According to r2SCAN meta-GGA, the (10-10) surface of Ba3Pt7Au8 (P-62m) has a surface energy of 1.16 J/m².
At the r2SCAN meta-GGA level, TlSc3O5 (Cmcm) shows a magnetic moment of 0.00 μB per atom.
At the r2SCAN meta-GGA level, SrY2Si3O10 (P-1) shows a formation energy of -3.44 eV per atom.
At the r2SCAN meta-GGA level, K2HfO2(O2) (C2/c) shows a magnetic moment of 0.00 μB per atom.
At the r²SCAN+rVV10 level, Ba2AlHF6 (Pnma) shows a formation energy of -3.55 eV per atom.
At the r2SCAN meta-GGA level, LiNi15Th16N32 (I4/m) shows a bulk modulus of 184 GPa.
At the DFT (PBEsol) level, the (0001) surface of Ti3Nb2B4C4 (R-3m) shows a work function of 6.25 eV.
At the r²SCAN+rVV10, against HSE06's band edges level, the ruthenium interstitial (Ru_i) in trigonal HfMo2O8 (P-31c) shows a defect's acceptor level, above the valence-band top of 4.33 eV and a defect's deepest level, from the nearer band edge of 2.12 eV.
At the r2SCAN meta-GGA level, BeGa2N2 (Cm) shows a formation energy of -0.52 eV per atom.
At the HSE06+D3 level, Cs4Na3CaAsTe3 (C2/m) shows a volume of 36.5 Å³ per atom.
According to RPBE, a (001)-oriented Sc5Se6S2 surface (P21) has an adsorption energy of H by RPBE of 0.23 eV, an adsorption energy of OH by RPBE of -0.06 eV and an adsorption energy of H less that of OH by RPBE of 0.30 eV.
At the r²SCANh level, OsIrSiP7 (Pc) shows a volume of 15.6 Å³ per atom.